Simulation summary

At the DFT (PBEsol) level, Cu2Ga4P2Se3S (space group C2) shows a polycrystalline shear modulus in the Voigt-Reuss-Hill approximation of 37.32 GPa, a VRH Young's modulus of 96.54 GPa, a maximum phonon frequency at Γ (simulation cell) of 359.9 cm-1, a ΔE_mix vs. I-4m2 CuGa2PSe2 and I-4m2 CuGa2PS2 of 0.229 meV/atom, a ν_VRH of 0.293 and a longitudinal sound velocity vl (polycrystalline) of 5.061 km s⁻¹. According to MACE-MPA-0 (machine-learned potential), ordered Hf0.5Zr0.25Ti0.25Si2 (space group C222) has a polycrystalline shear modulus in the Voigt-Reuss-Hill approximation of 86.04 GPa, a VRH Young's modulus of 215.0 GPa and a ν_VRH of 0.249. At the DFT (PBEsol) level, Ag2S2SeSn (space group Cmc21) shows a polycrystalline shear modulus in the Voigt-Reuss-Hill approximation of 13.54 GPa, a VRH Young's modulus of 37.64 GPa, a ν_VRH of 0.390, a longitudinal sound velocity vl (polycrystalline) of 3.740 km s⁻¹, a polycrystalline shear wave velocity of 1.589 km s⁻¹ and a θD from the mean sound velocity of 183.8 K. At the PET-OMat-S (machine-learned potential) level, the Mg-La-Ni-Ga compound MgLaNi2Ga2 (space group P-3m1) shows a polycrystalline shear modulus in the Voigt-Reuss-Hill approximation of 36.25 GPa, a VRH Young's modulus of 94.57 GPa, an elastic constant C11 of 146.9 GPa, an elastic constant C12 of 54.28 GPa, an elastic constant C13 of 52.10 GPa and an elastic constant C33 of 118.2 GPa. According to DFT (PBEsol), ordered Ga0.5Al0.5P0.25Sb0.5As0.25 (space group Pmm2) has a polycrystalline shear modulus in the Voigt-Reuss-Hill approximation of 35.67 GPa, a VRH Young's modulus of 90.08 GPa, a maximum phonon frequency at Γ (simulation cell) of 394.2 cm-1, a ΔE_mix vs. Pmm2 Ga2Al2PAs3 and Pmm2 Ga2Al2PSb3 of 26.07 meV/atom, a ν_VRH of 0.262 and a Vickers hardness (empirical model) of 5.387 GPa. At the PET-MAD-S 1.6 (machine-learned potential) level, As2Fr2Ge (space group Ibam) shows a polycrystalline shear modulus in the Voigt-Reuss-Hill approximation of 8.47 GPa, a VRH Young's modulus of 21.62 GPa, a ν_VRH of 0.277, a longitudinal sound velocity vl (polycrystalline) of 2.165 km s⁻¹, a polycrystalline shear wave velocity of 1.203 km s⁻¹ and a θD from the mean sound velocity of 118.7 K. At the SevenNet-l3i5 (machine-learned potential) level, Cu4Sn3Bi (space group Pmm2) shows a polycrystalline shear modulus in the Voigt-Reuss-Hill approximation of 19.45 GPa, a VRH Young's modulus of 53.65 GPa and a ν_VRH of 0.379. According to DFT (PBEsol), K2SrCd2O4 (space group C2/m) has a polycrystalline shear modulus in the Voigt-Reuss-Hill approximation of 26.95 GPa, a VRH Young's modulus of 68.26 GPa, a ν_VRH of 0.267, a longitudinal sound velocity vl (polycrystalline) of 4.303 km s⁻¹ and a polycrystalline shear wave velocity of 2.428 km s⁻¹. At the MACE-MPA-0 (machine-learned potential) level, CaZnO2 (space group Pnma) shows a polycrystalline shear modulus in the Voigt-Reuss-Hill approximation of 54.41 GPa, a VRH Young's modulus of 137.7 GPa, a ν_VRH of 0.266, a longitudinal sound velocity vl (polycrystalline) of 6.092 km s⁻¹, a polycrystalline shear wave velocity of 3.442 km s⁻¹ and a θD from the mean sound velocity of 492.1 K. According to DFT (PBEsol), B7N4P3 (space group Imm2) has a polycrystalline shear modulus in the Voigt-Reuss-Hill approximation of 227.8 GPa, a VRH Young's modulus of 525.0 GPa, a ν_VRH of 0.152 and a Vickers hardness (empirical model) of 34.40 GPa. According to PET-OMAD-S (machine-learned potential), the Ag-Au-Al compound Ag2Au6Al (space group Immm) has a polycrystalline shear modulus in the Voigt-Reuss-Hill approximation of 26.12 GPa, a VRH Young's modulus of 73.85 GPa, a maximum phonon frequency at Γ (simulation cell) of 191.3 cm-1, a ν_VRH of 0.413, a longitudinal sound velocity vl (polycrystalline) of 3.349 km s⁻¹ and a polycrystalline shear wave velocity of 1.286 km s⁻¹. According to MACE-MPA-0 (machine-learned potential), ordered Mg0.2Hg0.8O (space group I4/m) has a polycrystalline shear modulus in the Voigt-Reuss-Hill approximation of 19.74 GPa, a VRH Young's modulus of 53.66 GPa, an elastic constant C11 of 71.21 GPa, an elastic constant C12 of 47.51 GPa, an elastic constant C13 of 73.57 GPa and an elastic constant C33 of 126.2 GPa. At the PET-OMat-S (machine-learned potential) level, the Zr-Pd-Pt-In compound Zr4PdPt3In8 (space group I4/mmm) shows a polycrystalline shear modulus in the Voigt-Reuss-Hill approximation of 34.95 GPa, a VRH Young's modulus of 94.64 GPa, a maximum phonon frequency at Γ (simulation cell) of 182.2 cm-1, a ΔE_mix vs. P4/mmm ZrPdIn2 and P4/mmm ZrPtIn2 of -3.466 meV/atom, a ν_VRH of 0.354 and a longitudinal sound velocity vl (polycrystalline) of 3.894 km s⁻¹. According to PET-OMat-S (machine-learned potential), LaPdSi2 (lanthanum palladium silicide) (space group Cmcm) has a polycrystalline shear modulus in the Voigt-Reuss-Hill approximation of 49.80 GPa, a VRH Young's modulus of 128.2 GPa, a maximum phonon frequency at Γ (simulation cell) of 350.9 cm-1, a ν_VRH of 0.287, a longitudinal sound velocity vl (polycrystalline) of 5.142 km s⁻¹ and a polycrystalline shear wave velocity of 2.809 km s⁻¹. At the PET-MAD-S 1.6 (machine-learned potential) level, CaIr2GaSi (calcium iridium gallium silicide) (space group P4/nmm) shows a polycrystalline shear modulus in the Voigt-Reuss-Hill approximation of 52.85 GPa, a VRH Young's modulus of 141.3 GPa, an elastic constant C11 of 215.8 GPa, an elastic constant C12 of 104.7 GPa, an elastic constant C13 of 114.4 GPa and an elastic constant C33 of 197.1 GPa. According to PET-MAD-S 1.6 (machine-learned potential), ordered AlAs0.6Sb0.4 (space group R3m) has a polycrystalline shear modulus in the Voigt-Reuss-Hill approximation of 33.59 GPa, a VRH Young's modulus of 84.80 GPa, an elastic constant C11 of 107.6 GPa, an elastic constant C12 of 36.65 GPa, an elastic constant C13 of 30.80 GPa and an elastic constant C33 of 123.4 GPa. At the MACE-MPA-0 (machine-learned potential) level, Ba2PbSrO4 (barium lead strontium oxide) (space group Cmmm) shows a polycrystalline shear modulus in the Voigt-Reuss-Hill approximation of 38.71 GPa, a VRH Young's modulus of 98.98 GPa, a maximum phonon frequency at Γ (simulation cell) of 390.2 cm-1, a ν_VRH of 0.278, a longitudinal sound velocity vl (polycrystalline) of 4.381 km s⁻¹ and a polycrystalline shear wave velocity of 2.428 km s⁻¹. According to DFT (r2SCAN), ordered GaP0.5Sb0.5 (space group Pmc21) has a polycrystalline shear modulus in the Voigt-Reuss-Hill approximation of 43.39 GPa, a VRH Young's modulus of 107.2 GPa, a ν_VRH of 0.235, a Vickers hardness (empirical model) of 6.552 GPa, a longitudinal sound velocity vl (polycrystalline) of 5.004 km s⁻¹ and a polycrystalline shear wave velocity of 2.943 km s⁻¹. According to PET-OMat-S (machine-learned potential), Zr2GaN (space group R-3m) has a polycrystalline shear modulus in the Voigt-Reuss-Hill approximation of 67.43 GPa, a VRH Young's modulus of 173.1 GPa, a ν_VRH of 0.283, a longitudinal sound velocity vl (polycrystalline) of 5.721 km s⁻¹, a polycrystalline shear wave velocity of 3.147 km s⁻¹ and a θD from the mean sound velocity of 412.4 K. At the PET-OMat-S (machine-learned potential) level, ordered Co2FeSi0.25Ge0.75 (space group Pm-3m) shows a polycrystalline shear modulus in the Voigt-Reuss-Hill approximation of 66.06 GPa, a VRH Young's modulus of 174.9 GPa, an elastic constant C11 of 210.2 GPa, an elastic constant C12 of 142.7 GPa, an elastic constant C44 of 103.3 GPa and a maximum phonon frequency at Γ (simulation cell) of 299.0 cm-1. At the MACE-MPA-0 (machine-learned potential) level, the Sr-Au-Sn-Pb compound Sr3Au2SnPb3 (space group Cm) (remark: doubtful: this method may have relaxed the cell to another structure than the given one) shows a polycrystalline shear modulus in the Voigt-Reuss-Hill approximation of 12.40 GPa, a VRH Young's modulus of 32.81 GPa, a maximum phonon frequency at Γ (simulation cell) of 129.1 cm-1 and a ΔE_mix vs. C2/m Sr3Au2Sn4 and C2/m Sr3Au2Pb4 of -4.014 meV/atom. At the PET-MAD-S 1.6 (machine-learned potential) level, the Hf-Pt compound HfPt8 (space group I4/mmm) shows a polycrystalline shear modulus in the Voigt-Reuss-Hill approximation of 83.85 GPa, a VRH Young's modulus of 222.9 GPa, an elastic constant C11 of 329.4 GPa, an elastic constant C12 of 150.9 GPa, an elastic constant C13 of 173.2 GPa and an elastic constant C33 of 302.0 GPa. According to PET-OMat-S (machine-learned potential), the Fe-Co-Ni compound Fe7Co5Ni2 (space group P4/mmm) has a polycrystalline shear modulus in the Voigt-Reuss-Hill approximation of 50.29 GPa, a VRH Young's modulus of 136.9 GPa, an elastic constant C11 of 184.3 GPa, an elastic constant C12 of 146.6 GPa, an elastic constant C13 of 158.6 GPa and an elastic constant C33 of 182.3 GPa. According to PET-MAD-S 1.6 (machine-learned potential), ScPd2Sn (space group P63/mmc) has a polycrystalline shear modulus in the Voigt-Reuss-Hill approximation of 36.19 GPa, a VRH Young's modulus of 98.22 GPa, an elastic constant C11 of 188.4 GPa, an elastic constant C12 of 87.79 GPa, an elastic constant C13 of 80.18 GPa and an elastic constant C33 of 161.5 GPa. According to SevenNet-l3i5 (machine-learned potential), EuCo2Si2 (europium cobalt silicide) (space group I4/mmm) has a polycrystalline shear modulus in the Voigt-Reuss-Hill approximation of 58.64 GPa, a VRH Young's modulus of 151.0 GPa, an elastic constant C11 of 203.1 GPa, an elastic constant C12 of 78.14 GPa, an elastic constant C13 of 88.04 GPa and an elastic constant C33 of 157.1 GPa. According to PET-OMAD-S (machine-learned potential), the Mg-Zr-Ta compound Mg5Zr2Ta2 (space group Immm) has a polycrystalline shear modulus in the Voigt-Reuss-Hill approximation of 31.28 GPa, a VRH Young's modulus of 79.92 GPa, a maximum phonon frequency at Γ (simulation cell) of 243.6 cm-1, a ΔE_mix vs. I4/mmm Mg5Zr4 and I4/mmm Mg5Ta4 of 9.029 meV/atom, a ν_VRH of 0.278 and a longitudinal sound velocity vl (polycrystalline) of 4.158 km s⁻¹. According to MACE-MPA-0+D3(BJ) (machine-learned potential), H2HgNBr (space group Pmma) has a polycrystalline shear modulus in the Voigt-Reuss-Hill approximation of 8.51 GPa, a VRH Young's modulus of 23.26 GPa, a maximum phonon frequency at Γ (simulation cell) of 3285 cm-1, a ν_VRH of 0.366, a longitudinal sound velocity vl (polycrystalline) of 2.642 km s⁻¹ and a polycrystalline shear wave velocity of 1.214 km s⁻¹. According to PET-MAD-S 1.6 (machine-learned potential), the Ba-Ca compound BaCa6 (space group R-3) has a polycrystalline shear modulus in the Voigt-Reuss-Hill approximation of 6.76 GPa, a VRH Young's modulus of 17.90 GPa, an elastic constant C11 of 34.91 GPa, an elastic constant C12 of 11.72 GPa, an elastic constant C13 of 5.43 GPa and an elastic constant C33 of 36.90 GPa. At the DFT (PBEsol) level, TiRuO3 (titanium ruthenium oxide) (space group P21/m) shows a polycrystalline shear modulus in the Voigt-Reuss-Hill approximation of 59.33 GPa, a VRH Young's modulus of 153.2 GPa, a ν_VRH of 0.291, a longitudinal sound velocity vl (polycrystalline) of 5.958 km s⁻¹ and a polycrystalline shear wave velocity of 3.232 km s⁻¹. According to DFT (PBEsol), Rb3RhCl6 (rubidium rhodium chloride) (space group P-3m1) has a polycrystalline shear modulus in the Voigt-Reuss-Hill approximation of 6.07 GPa, a VRH Young's modulus of 14.90 GPa, an elastic constant C11 of 18.86 GPa, an elastic constant C12 of 5.19 GPa, an elastic constant C13 of 2.58 GPa and an elastic constant C33 of 23.46 GPa. At the SevenNet-0 (machine-learned potential) level, Ag4CuPd5 (space group Amm2) shows a polycrystalline shear modulus in the Voigt-Reuss-Hill approximation of 30.29 GPa, a VRH Young's modulus of 83.87 GPa, a maximum phonon frequency at Γ (simulation cell) of 182.4 cm-1, a ΔE_mix vs. I4/mmm Ag2Cu3 and I4/mmm Ag2Pd3 of -30.89 meV/atom, a ν_VRH of 0.384 and a longitudinal sound velocity vl (polycrystalline) of 3.894 km s⁻¹. At the DFT (r2SCAN) level, SrCaS4 (space group P4/nbm) shows a polycrystalline shear modulus in the Voigt-Reuss-Hill approximation of 34.74 GPa, a VRH Young's modulus of 86.52 GPa, an elastic constant C11 of 96.67 GPa, an elastic constant C12 of 60.66 GPa, an elastic constant C13 of 23.60 GPa and an elastic constant C33 of 103.6 GPa.